Relaxed structures from a DFT study of the reaction O-SnI3* + H2O → O-SnI2(OH)* + HI (co-reactant's ligand exchange; following O-H* + SnI4 → O-SnI3* + HI; the grafted Sn is bonded to one O of the surface) on α-cristobalite SiO2(101) with 4.9 single silanols per nm²

They can include metastable forms, forms that only their symmetry keeps from distorting, and reference structures, such as a clean host or a free molecule. Many lattices were held, and may come from another functional. Learned potentials proposed many of the starting structures, and made any amorphous part.

A slab (16 H, 2 I, 65 O, 32 Si and 1 Sn atoms), relaxed in r2SCAN+rVV10 with the first 40 atoms held:
116
Lattice="12.8567 0 0 -2.0524 12.6918 0 0 0 25" pbc="T T F"
H 7.08 2.814 6
H 3.353 5.987 6
H -0.375 9.16 6
H 8.755 12.333 6
H 1.73 0.184 6.474
H 10.859 3.357 6.474
H 7.132 6.53 6.474
H 3.405 9.703 6.474
O 5.86 1.102 7.332
O 2.133 4.275 7.332
O 11.262 7.448 7.332
O 7.535 10.621 7.332
Si 6.589 2.542 7.355
Si 2.862 5.715 7.355
Si -0.866 8.888 7.355
Si 8.264 12.061 7.355
Si 2.254 0.294 7.843
O 9.266 0.518 7.774
Si 11.383 3.467 7.843
O 5.539 3.691 7.774
Si 7.656 6.64 7.843
O 1.812 6.864 7.774
Si 3.929 9.813 7.843
O 10.942 10.037 7.774
O 0 2.816 7.898
O 9.129 5.989 7.898
O 5.402 9.162 7.898
O 1.675 12.335 7.898
Si 5.232 0.017 8.345
O 2.383 1.84 8.29
Si 1.505 3.19 8.345
O 11.512 5.013 8.29
Si 10.634 6.363 8.345
O 7.785 8.186 8.29
Si 6.907 9.536 8.345
O 4.058 11.358 8.29
O 7.806 2.577 8.414
O 4.078 5.75 8.414
O 0.351 8.923 8.414
O 9.48 12.096 8.414
Si 9.11 1.722 8.849
Si 1.649 8.067 8.849
O 10.41 2.68 8.864
Si 5.379 4.892 8.852
O 6.679 5.85 8.867
O 2.956 9.017 8.87
Si 10.774 11.237 8.851
O -0.772 12.185 8.869
O 5.259 0.615 9.849
O 1.543 3.835 9.82
O 10.689 7.013 9.817
O 6.899 10.16 9.838
O 8.95 1.148 10.345
O 5.192 4.308 10.348
O 1.429 7.496 10.346
O 10.518 10.665 10.339
O 0.195 2.057 11.203
O 9.227 5.317 11.176
Si 10.019 6.727 11.249
Si 4.649 0.341 11.32
Si 0.904 3.512 11.26
O 5.516 8.499 11.325
Si 6.297 9.925 11.317
O 1.825 11.603 11.289
O -0.176 4.658 11.625
O 8.996 7.919 11.601
O 3.609 1.53 11.679
O 5.293 11.118 11.721
Si 9.461 1.37 11.867
Si 5.702 4.489 11.876
Si 1.927 7.62 11.877
O -0.311 10.145 11.924
Si 11.073 10.801 11.852
O 3.414 7.016 12.04
O 10.93 0.74 12.096
O 7.183 3.887 12.086
O 9.597 2.939 12.24
Si 8.723 4.29 12.331
O 5.807 6.053 12.276
Si 1.19 10.557 12.348
O -1.63 12.347 12.297
Si 12.484 1.061 12.36
O 2.077 3.567 12.371
O 11.18 6.706 12.378
Si 4.939 7.408 12.371
O 2.024 9.161 12.374
O 7.498 9.926 12.398
O 5.8 0.367 12.45
Si -0.382 5.809 12.745
O 8.405 0.634 12.82
Si 3.388 2.707 12.77
O 4.675 3.684 12.831
O 0.918 6.77 12.812
Si 8.788 9.028 12.765
O 10.082 10 12.848
Si 5.122 12.28 12.856
O -0.145 1.785 13.806
O 8.923 5.017 13.781
O 1.258 11.235 13.817
O 4.992 8.009 13.892
H 0.76 1.742 14.152
O 2.999 2.093 14.227
H 9.812 4.943 14.158
O -0.737 5.116 14.178
H 8.679 7.344 14.224
O 8.463 8.284 14.174
H -0.424 4.212 14.307
H 5.866 8.211 14.253
O 5.093 11.737 14.359
H 3.549 1.398 14.606
H 4.515 11.018 14.689
H 3.754 9.025 14.868
O 3.538 9.808 15.413
Sn 1.66 10.355 15.527
I -0.044 8.378 15.972
I 1.646 12.377 17.241
